First-principles data

SnO2, sheet, +1% uniaxial strain in its plane, at right angles to a shortest lattice vector by PBEsol -> nearest-neighbor distance averaged over all atoms 2.094 Å, distance between the outermost atomic planes 1.997 Å, min. Sn–1NN distance 2.094 Å, maximum first-shell bond length around tin 2.109 Å, in-plane strain perpendicular to the loading direction -0.272 %
La3PbN [Pm-3m], at 1 GPa by LDA -> lowest Γ-point phonon frequency excluding acoustic modes (imaginary reported as negative) 76.67 cm-1
HfZr2GeO8 [#10] by LDA+U -> calculated minimum direct band gap 1.930 eV
SmPd2Ga2 [#139], (110) plane strained biaxially by -1% by LDA (VWN) -> density of states N(E) averaged over approximately EF ± 0.2 eV 2.372 states/eV per atom, spin polarisation of the electronic states near the Fermi level 77.69 %, maximum site-projected spin moment 5.591 μ_B
Zr3GeO8 [#121], (001) plane strained biaxially by +0.8% by LDA -> calculated energy band gap 3.92 eV
FeCoPt2B4 [#6] by SevenNet-l3i5 (machine-learned potential) (remark: doubtful: it relaxed to a cell whose proportions differ from the given one's by over 8%) -> average volume per atom 9.7 Å3/atom
RuS2 [Pnnm] by PBEsol -> lowest Γ-point phonon frequency excluding acoustic modes (imaginary reported as negative) 163.2 cm-1
BiSbTe3 [#160], sheared by +1.5% between the [11-20] and [1-100] axes by PBE+D3(BJ) -> nearest-neighbor distance averaged over all atoms 3.055 Å, min. Bi–1NN distance 3.057 Å, maximum first-shell bond length around bismuth 3.240 Å
In2Ga2Se3Te [#8] by PET-OMAD-S+D3(BJ) (machine-learned potential) (remark: without LO-TO splitting) -> highest phonon wavenumber at q = 0 (without LO–TO splitting) 284 cm-1
TaNb2VO10 [#6], ε_[010] = -2.4%, uniaxial by PBE -> average volume per atom 13.7 Å3/atom
ordered Hf0.25Zr0.75N [#166] by PET-OMat-S (machine-learned potential) -> ΔEf -1.82 eV/atom
W2MoO6 [#156] by rVV10 (remark: doubtful: the gap is so narrow that the bands may be inverted) -> electron effective mass 0.68 m_0
CoIr3Ni2Si3 [P3m1] by r²SCAN -> density of states N(E) averaged over approximately EF ± 0.2 eV 0.485 states/eV per atom, spin polarisation of the electronic states near the Fermi level -21.02 %, maximum site-projected spin moment 1.407 μ_B
B2NP [#164] by r²SCAN (remark: doubtful: it includes the strain energy of another functional's geometry) -> ΔEf -0.23 eV/atom
CoNi3Si8 [#47] by PBE -> calculated energy band gap 0.00 eV
Zn4SnSiO8 [#216] by r²SCAN -> lattice parameter along the a axis 8.411 Å, volumetric mass density 5.986 g/cc, nearest-neighbor distance averaged over all atoms 1.876 Å, min. O–1NN distance 1.679 Å, maximum first-shell bond length around oxygen 2.039 Å
Li2TaPO6 [#146] by PBE -> ΔEf -2.32 eV/atom
rock-salt sodium bromide [#225] by MACE-MPA-0 (machine-learned potential) -> K0 19 GPa [measured: bulk modulus 19 GPa (cubic, 293 K, polycrystalline average calculated from single-crystal elastic data)]
LuYAl2O6 [Imm2] by MACE-MPA-0+D3(BJ) (machine-learned potential) -> average volume per atom 10.0 Å3/atom
Ga2InAsSb2 [#44] by PET-OMat-S (machine-learned potential) (remark: without LO-TO splitting) -> highest phonon wavenumber at q = 0 (without LO–TO splitting) 232 cm-1
ordered In0.6Al0.4N [#160] by PBE -> hole effective mass mh* harmonically averaged over directions 0.228 m_0
Mn6PtNi5 [#10] by PBEsol -> density of states N(E) averaged over approximately EF ± 0.4 eV 0.702 states/eV per atom, spin polarisation of the electronic states near the Fermi level -33.37 %, maximum site-projected spin moment 3.550 μ_B
ordered Si0.125Ge0.875 [#215], (110) plane strained biaxially by +1% by HSE06 (remark: doubtful: the step to a band edge, which was taken from another method's bands, may not hold here) -> calculated energy band gap 0.58 eV
WMo2S6 [#8], ε_[010] = +0.75%, uniaxial by PBE+D3(BJ) -> maximum first-shell bond length around molybdenum 2.407 Å, average transverse strain -0.162 %
fluorite cadmium fluoride, lattice parameters set to CaF2 values by rev-vdW-DF2 -> hole effective mass mh* harmonically averaged over directions 2.741 m_0
CoNiSi [#156] by revTPSS -> density of states N(E) averaged over approximately EF ± 0.2 eV 0.644 states/eV per atom, spin polarisation of the electronic states near the Fermi level -10.47 %, maximum site-projected spin moment 0.559 μ_B
HfTaNbC3 [I4mm] by SevenNet-l3i5 (machine-learned potential) (remark: without LO-TO splitting) -> highest phonon wavenumber at q = 0 (without LO–TO splitting) 654 cm-1
defect chalcopyrite cadmium gallium selenide by PBE -> volumetric mass density 4.986 g/cc, nearest-neighbor distance averaged over all atoms 2.489 Å, lattice parameter along the a axis 5.869 Å, cell parameter along the c axis 10.98 Å, mean distance d_avg of the 3 nearest atoms from the Se site 2.533 Å [measured: density 5.32 g/cm³ (defect chalcopyrite), a = 5.743, c = 10.73 Å (defect chalcopyrite, 298 K)]
tausonite (STO), ε = +3% along [111], all other strain components zero by SevenNet-l3i5 (machine-learned potential) -> E_strained − E_unstrained 9.787 meV/atom, uniaxial stress (tension positive) 8.346 GPa
K3TaO8 [#121], (001) plane strained biaxially by -0.8% by PET-OMAD-S (machine-learned potential) -> E_strained − E_unstrained 0.575 meV/atom, ⟨σ∥⟩ (tension positive) -0.765 GPa
Y6InGaN8 [C2/m], -0.8% uniaxial strain along [010] by LDA -> lattice parameter along the a axis 21.54 Å, unit-cell edge length b 3.345 Å, cell parameter along the c axis 5.854 Å, volumetric mass density 6.564 g/cc, nearest-neighbor distance averaged over all atoms 2.332 Å, min. In–1NN distance 2.316 Å
Ga4TeSe3 [P3m1], -0.75% uniaxial strain along [1-100] by PBE+D4 -> electron effective mass 0.09 m_0